Computed values

r2SCAN+rVV10 run on gaseous GaFI2 finished: dimerisation energy (per dimer, negative if bound) = -1.63 eV
ωB97M-V//r2SCAN+rVV10 run on gaseous InF2(C2H5) (remark: only r2SCAN+rVV10 has a lab check's verdict) finished: dimerisation energy (per dimer, negative if bound) = -2.18 eV
HSE06-D3(BJ)//r2SCAN+rVV10 run on gaseous Al(OCH3)3 (remark: only r2SCAN+rVV10 has a lab check's verdict) finished: dimerisation energy (per dimer, negative if bound) = -2.78 eV